DFT results

formula  space group  theory  remark  result
CsNaLiF3  I4mm  LDA  doubtful: it includes the strain energy of another functional's geometry  mixing energy relative to CsNa2F3 and CsLi2F3 in the Immm structure 12.39 meV/atom
ordered Zr2Si0.75Ge0.25  P422  TM  -  enthalpy of formation -0.90 eV per atom
TaNiCo4  F-43m  EAM (force field)  -  K0 178 GPa
In2Al2PBi3  R3m  r2SCAN+D3(BJ)  -  average volume per atom 31.4 Å³/atom